{"formula": "Mg2LaTaO6", "sg": "C2/m", "xc": "r²SCAN+D3(BJ)", "mean electronic dielectric constant ε∞": 3.871, "orientationally averaged refractive index in the long-wavelength limit": 1.968}
{"formula": "Be1 Cd3 Te4", "sg": "P3m1, trigonal", "xc": "DFT (PBEsol)", "remark": "doubtful", "mean electronic dielectric constant ε∞": 8.300, "orientationally averaged refractive index in the long-wavelength limit": 2.881}
{"formula": "Y2SeOF2", "sg": "P4mm", "xc": "DFT (PBEsol)", "remark": "doubtful", "mean electronic dielectric constant ε∞": 5.497, "orientationally averaged refractive index in the long-wavelength limit": 2.345}
{"formula": "Cd2 Mg2 S1 Te3", "sg": "Cm, monoclinic", "case": "at 1.5 GPa", "xc": "DFT (PBEsol)", "remark": "doubtful", "mean electronic dielectric constant ε∞": 6.620, "orientationally averaged refractive index in the long-wavelength limit": 2.573}